1. Ge1 Pt1 W1 [Pnma, no. 62]: PBEsol density of states N(E) averaged over approximately EF ± 0.4 eV 0.641 states/eV per atom, G_VRH 68.05 GPa, Young's modulus (Voigt–Reuss–Hill average) 187.0 GPa, Poisson's ratio (Voigt–Reuss–Hill average) 0.374, polycrystalline P-wave velocity 4.511 km s⁻¹, transverse wave speed cT in a polycrystalline solid 2.022 km s⁻¹
2. Cr1 Ga12 [Im-3, no. 204]: PBEsol density of states N(E) averaged over approximately EF ± 0.4 eV 0.398 states/eV per atom
3. Pt2 S6 Se1 Te1 V2 [P1, no. 1], ferromagnetic: rVV10 density of states N(E) averaged over approximately EF ± 0.4 eV 0.436 states/eV per atom, spin polarization ratio near the Fermi energy 56.20 %, largest on-site spin moment 1.079 μB
4. S8 Sn1 Ta1 W2 [P3m1, no. 156]: LDA density of states N(E) averaged over approximately EF ± 0.4 eV 0.225 states/eV per atom
5. C20H12N4NiS8 [P-1]: LDA density of states N(E) averaged over approximately EF ± 0.4 eV 0.109 states/eV per atom, spin polarization ratio near the Fermi energy -1.58 %, largest on-site spin moment 0.168 μB
6. Cu2 Fe1 Pd1 [I-4m2, no. 119], 120-degree spiral spin configuration: HSE06 density of states N(E) averaged over approximately EF ± 0.4 eV 0.275 states/eV per atom, largest on-site spin moment 3.468 μB, ΔE vs. the FM-start solution 110.4 meV per Fe atom
7. ZrTa3Pt2Ge4 [P1], P1 order with 44% unlike pairs: PBEsol density of states N(E) averaged over approximately EF ± 0.4 eV 0.390 states/eV per atom, relative energy E_rel (reference: Cm ordering) -4.592 meV/atom
8. As3 P2 Sb1 Y6 [Cm, no. 8]: PBEsol density of states N(E) averaged over approximately EF ± 0.4 eV 0.163 states/eV per atom